Simulation summary

According to r²SCAN ΔSCF on r²SCAN+rVV10 geometries, a C atom (bonded to 3 H and C; one of 3 alike) of intact adsorbed NEt3 on bare TiN(100) (coverage 0.86 per nm²) (remark: not checked against measurements; the hole is probably overscreened in this small cell) has a core-level C 1s binding-energy shift (relative to C bonded to 3 H and C in gaseous NEt3, after adding the adsorbate-free surface's work function) of -1.29 eV and a final-state (screening) part of the C 1s shift (relative to C bonded to 3 H and C in gaseous NEt3, after adding the adsorbate-free surface's work function) of -2.18 eV.
According to HSE06 ΔSCF on r²SCAN+rVV10 geometries, a C atom (in C6H15O3Si; bonded to 3 H and C; one of 3 alike) of the adsorbed product of the step N-H* + Si(OEt)4 → N-Si(OEt)3* + EtOH on β-Si3N4(0001) with 6.0 NH2 and 6.0 NH per nm² (coverage 0.67 per nm²) (remark: not checked against measurements; the product may have lower forms) has a core-level C 1s binding-energy shift (relative to C bonded to 3 H and C in gaseous Si(OEt)4) of -1.11 eV.
At the r²SCAN ΔSCF on r²SCAN+rVV10 geometries level, a C atom (in C7H12NOZr; bonded to H, 2 C and Zr; one of 5 alike) of the adsorbed product of the step O-Zr(C5H5)(NMe2)2* + H2O → O-Zr(C5H5)(NMe2)(OH)* + HNMe2 (earlier: ZrCp(NMe2)3 binds at O-H and loses NMe2 as HNMe2) on (101)-oriented α-cristobalite SiO2 with a single-silanol surface concentration of 4.9 × 10¹⁴ cm⁻² (adsorbed at an areal density of 0.61/nm²) (remark: not checked against measurements; the product may have lower forms) shows a core-level C 1s binding-energy shift (relative to C bonded to H, 2 C and Zr in gaseous ZrCp(NMe2)3) of 0.38 eV, an initial-state part of the C 1s shift (relative to C bonded to H, 2 C and Zr in gaseous ZrCp(NMe2)3) of 0.86 eV and a final-state (screening) part of the C 1s shift (relative to C bonded to H, 2 C and Zr in gaseous ZrCp(NMe2)3) of -0.48 eV.
According to r²SCAN ΔSCF on r²SCAN+rVV10 geometries, a C atom (bonded to 3 H and N; one of 4 alike) of intact adsorbed SiH2(NMe2)2 on bare RuAl(110) surface (adsorbed at an areal density of 1.00/nm²) (remark: not checked against measurements; at best metastable, as a reacted form is lower) has a core-level C 1s binding-energy shift (relative to C bonded to 3 H and N in gaseous SiH2(NMe2)2, after adding the adsorbate-free surface's work function) of -1.39 eV, an initial-state part of the C 1s shift (relative to C bonded to 3 H and N in gaseous SiH2(NMe2)2, after adding the adsorbate-free surface's work function) of 0.88 eV and a final-state (screening) part of the C 1s shift (relative to C bonded to 3 H and N in gaseous SiH2(NMe2)2, after adding the adsorbate-free surface's work function) of -2.27 eV.
At the r²SCAN ΔSCF on HSE06 geometries level, a C atom (bonded to 1 C at 1.65 Å and 3 Si at 1.89 to 1.94 Å; 1.1 Å from the defect's centre; 1.3 Å into the 4H-SiC from the interface at the Si face (0001) of 4H-SiC) at a regular C-C bond with added H (charge +1; 0.2 Å into the 4H-SiC from the interface at the Si face (0001) of 4H-SiC) in a stack of SiO2 on the polar faces of 4H-SiC (model 4) (remark: atoms' shifts narrowly missed their lab check; one small model of the interface; the passivant doesn't stay bonded at the defect) shows a C 1s binding energy shift with respect to the average in the interior of defect-free 4H-SiC of 1.37 eV.
According to r²SCAN ΔSCF on r²SCAN+rVV10 geometries, a C atom (bonded to O and 2 C, and to O of the surface) of intact adsorbed acetylacetone (enol) on clean (-111) face of ZrO2 in the monoclinic phase (adsorbed at an areal density of 0.75/nm²) (remark: not checked against measurements; at best metastable, as a reacted form is lower) has a ΔEb(C 1s) relative to the C site in an isolated Hacac molecule bonded to O and 2 C (non-H neighbors at 1.31, 1.38 and 1.49 Å) of 0.07 eV, an initial-state part of the C 1s shift (relative to C bonded to O and 2 C in gaseous Hacac, 1.31, 1.38 and 1.49 Å from its heavy neighbours) of 1.19 eV and a final-state (screening) part of the C 1s shift (relative to C bonded to O and 2 C in gaseous Hacac, 1.31, 1.38 and 1.49 Å from its heavy neighbours) of -1.12 eV.
According to PBEsol ΔSCF on r²SCAN+rVV10 geometries, a C atom (bonded to 3 H and N; one of 2 alike) of intact adsorbed SiMe3(NMe2) on clean (0001)-oriented α-Al2O3 surface (adsorbed at an areal density of 0.73/nm²) (remark: not checked against measurements) has a C 1s binding energy shift vs. C bound to 3 H and N in gas-phase DMATMS of -0.14 eV.
According to PBEsol ΔSCF on r²SCAN+rVV10 geometries, a C atom (in CO2; bonded to 2 O, and to O of the surface) of reacted CO2 (turned into CHO3 (with OH from the slab, on Hf)) on HfO2(-111) (monoclinic, hydroxylated, 2.3 terminal OH nm⁻² + 2.3 bridging OH nm⁻²) (adsorbed at an areal density of 0.76/nm²) (remark: not checked against measurements; other products may be lower; less sure, as electrons probably drifted into a level that the hole pulls down) has a C 1s core-level shift with respect to C bound to 2 O atoms in gaseous CO2 of -2.30 eV.
According to RPBE ΔSCF on r²SCAN+rVV10 geometries, a C atom (bonded to 3 H and N; one of 6 alike) of intact adsorbed SiH(NMe2)3 on pristine Rh(111) (adsorbed at an areal density of 1.01/nm²) (remark: not checked against measurements; partly dissociated, with a bond stretched by over 18%; at best metastable, as a reacted form is lower) has a C 1s core-electron binding energy shift (ΔCEBE) from C attached to 3 H and one N in gaseous (Me2N)3SiH, with the substrate's pre-adsorption work function φ added of -1.17 eV.
At the HSE06 ΔSCF on r²SCAN+rVV10 geometries level, a C atom (bonded to 3 H and Si; C-Si 1.87 Å) of intact adsorbed SiMe2(NMe2)2 on bare AlN(10-10) surface (adsorbed at an areal density of 1.08/nm²) (remark: not checked against measurements; at best metastable, as a reacted form is lower) shows a C 1s XPS chemical shift vs. C bonded to 3 H and one Si in gas-phase BDMADMS of 1.23 eV.
At the r²SCAN ΔSCF on r²SCAN+rVV10 geometries level, a C atom (bonded to 4 C) of intact adsorbed tBuCOOH on Ru(0001), with a quarter layer of O in hcp hollows (2×2) (coverage 0.99 per nm²) (remark: not checked against measurements; the hole is probably overscreened in this small cell) shows a core-level C 1s binding-energy shift (relative to C bonded to 4 C in gaseous tBuCOOH, after adding the adsorbate-free surface's work function) of -0.48 eV and a final-state (screening) part of the C 1s shift (relative to C bonded to 4 C in gaseous tBuCOOH, after adding the adsorbate-free surface's work function) of -1.44 eV.
At the HSE06 ΔSCF on r²SCAN+rVV10 geometries level, a C atom (bonded to 3 H and C) of intact adsorbed EtCOOH on Si(100)-p(2×2) (clean, buckled dimers) (adsorbed at an areal density of 0.85/nm²) (remark: not checked against measurements) shows a core-level C 1s binding-energy shift (relative to C bonded to 3 H and C in gaseous EtCOOH) of -1.37 eV.
At the PBEsol ΔSCF on r²SCAN geometries level, interstitial C in C (space group Fd-3m) (charge -2, atom: C with 4 C at 1.33 to 1.60 Å, part of the defect) (remark: such values missed their lab check) shows a C 1s BE shift vs. pristine crystal of -3.93 eV.
According to RPBE ΔSCF on r²SCAN+rVV10 geometries, a C atom (bonded to 3 H and C; one of 4 alike) of intact adsorbed SiH3(NiPr2) on pristine Cu(111) (adsorbed at an areal density of 1.14/nm²) (remark: not checked against measurements; at best metastable, as a reacted form is lower; the hole is probably overscreened in this small cell) has a ΔBE(C 1s) vs. C bonded to 3 H and C in SiH3(NiPr2)(g) after adding Φ of the adsorbate-free surface of -1.07 eV.
At the r²SCAN ΔSCF on r²SCAN+rVV10 geometries level, a C atom (bonded to 3 H and Si; one of 4 alike) of intact adsorbed SiMe3(NHSiMe3) on clean C54 TiSi2(001) surface (adsorbed at an areal density of 0.64/nm²) (remark: not checked against measurements; the thin slab distorts; the surface is metastable, as it has a lower form; a bond of the surface opens; the hole is probably overscreened in this small cell) shows a core-level C 1s binding-energy shift (relative to C bonded to 3 H and Si in gaseous SiMe3(NHSiMe3), after adding the adsorbate-free surface's work function) of -0.78 eV and a final-state (screening) part of the C 1s shift (relative to C bonded to 3 H and Si in gaseous SiMe3(NHSiMe3), after adding the adsorbate-free surface's work function) of -1.53 eV.
At the r²SCAN ΔSCF on r²SCAN+rVV10 geometries level, a C atom (bonded to 3 H and C) of intact adsorbed EtOH on bare GaN(10-10) (coverage 1.01 per nm²) (remark: not checked against measurements; at best metastable, as a reacted form is lower) shows a core-level C 1s binding-energy shift (relative to C bonded to 3 H and C in gaseous EtOH) of -0.68 eV, an initial-state part of the C 1s shift (relative to C bonded to 3 H and C in gaseous EtOH) of 0.71 eV and a final-state (screening) part of the C 1s shift (relative to C bonded to 3 H and C in gaseous EtOH) of -1.39 eV.